Calculated properties

[DFT (r2SCAN)] RhPdInSn in F-43m: bulk modulus = 145 GPa
[DFT (r2SCAN)] gamma-Zn3(PO4)2 in P21/c: elastic constant (C46) = 1.2 GPa
[DFT (r2SCAN)] SrGa2Sn4 in Cmmm: mean Bader basin volume (Sr) = 20.6 Å³, mean Bader basin volume (Ga) = 24.9 Å³, mean Bader basin volume (Sn) = 30.5 Å³
[r2SCAN+U] kieserite-type CoSeO₄·H₂O: electrons per atom (filled shells, O 2p) = 5.0, band centre from the valence band top (filled shells, O 2p) = -3.46 eV
[DFT (r2SCAN)] Sr₂MgAg₂ in P4/mbm: volume = 29.8 Å³ per atom
[DFT (r2SCAN)] Zr₃IrGa₅ in P-62m: permittivity at 633 nm (ε1) = 12, permittivity at 633 nm (ε2) = 24
[DFT (r2SCAN)] SrNi₄Sb₂ in R-3m: width of hyperbolic range = 0.04 eV, mean interband ε2 from 800 to 2500 nm = 30
[hybrid DFT (HSE06)] Ba₄MnSb₄ in P4₂/nmc: computed gap of one spin = 1.39 eV
[DFT (r2SCAN)] Ba5PtAu2O in Cmc21: states at the Fermi level per eV per atom of its element (Ba 5d) = 0.52, states at the Fermi level per eV per atom of its element (Pt 5d) = 0.048, states at the Fermi level per eV per atom of its element (Au 5d) = 0.020, states at the Fermi level per eV per atom of its element (O 2p) = 0.048
[DFT (r2SCAN)] Sr4Tl3Pb in I4/mmm: electrons per atom (filled shells, Tl 6s) = 1.7, band centre from the Fermi level (filled shells, Tl 6s) = -6.62 eV, electrons per atom (filled shells, Tl 6p) = 2.6, band centre from the Fermi level (filled shells, Tl 6p) = -1.37 eV, electrons per atom (filled shells, Pb 6s) = 1.8, band centre from the Fermi level (filled shells, Pb 6s) = -8.54 eV
[DFT (r2SCAN)] Zr₅Ti in Amm2: shear modulus = 41.3 GPa, Young's modulus = 108 GPa, Poisson ratio = 0.31, density = 6.20 g/cm³, hydrostatic bulk modulus = 97.0 GPa, universal anisotropy index = 0.14
[DFT (r2SCAN)] melilite-type Ho₂Be₂SiO₇: electrons per atom (filled shells, Ho 5d) = 1.1, band centre from the valence band top (filled shells, Ho 5d) = -2.32 eV, electrons per atom (filled shells, Si 3p) = 0.9, band centre from the valence band top (filled shells, Si 3p) = -4.43 eV, electrons per atom (filled shells, O 2p) = 5.0, band centre from the valence band top (filled shells, O 2p) = -2.20 eV
[r2SCAN+U] Mg₂CdPuO₆ in R3: nearest neighbours (Mg–O) = 2.04 Å, nearest neighbours (Pu–O) = 2.07 Å, nearest neighbours (Cd–O) = 2.22 Å
[r2SCAN+SOC] Cs₂PdF₄ in P4/mmm: r2SCAN gap with the coupling = 2.25 eV
[r2SCAN+rVV10] C₉H₁₅NO₇ in P2₁: electron density of states mass = 3.2 m_e, effective density of conduction states at 300 K = 1.4e+20 per cm³, distance to the next conduction band = 0.19 eV, hole mass = 5.6 m_e, hole density of states mass = 4.4 m_e, effective density of valence states at 300 K = 2.3e+20 per cm³
[DFT (r2SCAN)] NbMnNi₆ in P4/mmm: electrons per atom (filled shells, Nb 4d) = 4.4, band centre from the Fermi level (filled shells, Nb 4d) = -3.57 eV, electrons per atom (filled shells, Mn 3d) = 5.6, band centre from the Fermi level (filled shells, Mn 3d) = -2.79 eV, electrons per atom (filled shells, Ni 3d) = 8.8, band centre from the Fermi level (filled shells, Ni 3d) = -2.14 eV
[r2SCAN shifted to the HSE06 gap+SOC] CdTeAt in C2/m: refractive index at 589 nm (along b) = 2.71, refractive index at 589 nm (at 30° from c) = 2.86, refractive index at 589 nm (at 37° from a) = 4.60
[DFT (r2SCAN)] L12 ZrRh₃: formation energy = -0.74 eV per atom
[r2SCAN+U] AcCoAsO₆ in C2: mean Bader basin volume (Co) = 6.7 Å³, mean Bader basin volume (Ac) = 22.1 Å³, mean Bader basin volume (As) = 5.9 Å³, mean Bader basin volume (O) = 13.1 Å³
[r2SCAN+U] NaBa₃FeO₆ in R-3c: mean spins with what they induce (Fe) = 3 μB
[DFT (r2SCAN)] Pt₃Bi₂Sb in Cmcm: electrons per atom (filled shells, Sb 5s) = 1.7, band centre from the Fermi level (filled shells, Sb 5s) = -9.83 eV, electrons per atom (filled shells, Sb 5p) = 3.1, band centre from the Fermi level (filled shells, Sb 5p) = -4.29 eV
[DFT (r2SCAN)] Pd₃AgS in Pma2: volume = 17.5 Å³ per atom
[DFT (r2SCAN)] Ba2MnS3F2 in Pnma: mean electron effective mass = 11.00 electron masses
[DFT (r2SCAN)] Sc₃Ir₃Ge₂Si in P-62m: electrons per atom (filled shells, Sc 3d) = 1.9, band centre from the Fermi level (filled shells, Sc 3d) = -2.55 eV, electrons per atom (filled shells, Ir 5d) = 8.1, band centre from the Fermi level (filled shells, Ir 5d) = -3.31 eV, electrons per atom (filled shells, Ge 4s) = 1.4, band centre from the Fermi level (filled shells, Ge 4s) = -9.48 eV